1. monoclinic HfO2 (P21/c), zirconium-for-hafnium substitution next to a calcium-for-hafnium substitution, charge -1, spin 1/2, about C1 symmetry, nucleus: Ca with 7 O at 2.20 to 2.39 Å, part of the defect, 2.36 Å from the atom with the most spin: PBEsol on HSE06 geometries (remark: this charge is never the stable one; the isotropic part lacks core polarization) isotropic ⁴³Ca hyperfine coupling a -6.22 MHz, axial ⁴³Ca hyperfine coupling b (A∥ = a + 2b) -2.42 MHz
2. α-Al2O3 (R-3c), C on Al's site next to Ca on Al's site, charge +1, spin 1/2, about C1 symmetry, nucleus: Ca with 6 O at 2.08 to 2.34 Å, part of the defect, 2.08 Å from the atom with the most spin: hybrid DFT (HSE06) (remark: a lower, rearranged state exists; the isotropic part lacks core polarization) isotropic ⁴³Ca hyperfine coupling a -17.6 MHz, axial ⁴³Ca hyperfine coupling b (A∥ = a + 2b) -4.39 MHz
3. alpha-GaN, phosphorus-for-nitrogen substitution next to a calcium-for-gallium substitution, charge 0, spin 1/2, about C3v symmetry, nucleus: Ca with 4 N at 2.18 to 2.58 Å and 1 P at 2.61 Å, part of the defect, 2.61 Å from the atom with the most spin: PBEsol on HSE06 geometries (remark: the isotropic part lacks core polarization) isotropic ⁴³Ca hyperfine coupling a -7.59 MHz, axial ⁴³Ca hyperfine coupling b (A∥ = a + 2b) -4.77 MHz
4. C-type Y2O3, hafnium-for-yttrium substitution next to a calcium-for-yttrium substitution, charge -1, spin 1/2, on the Y site with 6 O at a mean 2.28 Å and the Y site with 6 O at a mean 2.28 Å, about C1 symmetry, nucleus: Ca with 6 O at 2.35 to 2.46 Å, part of the defect, 5.4 Å from the atom with the most spin: PBEsol on HSE06 geometries (remark: the isotropic part lacks core polarization) isotropic ⁴³Ca hyperfine coupling a -1.50 MHz, axial ⁴³Ca hyperfine coupling b (A∥ = a + 2b) -0.02 MHz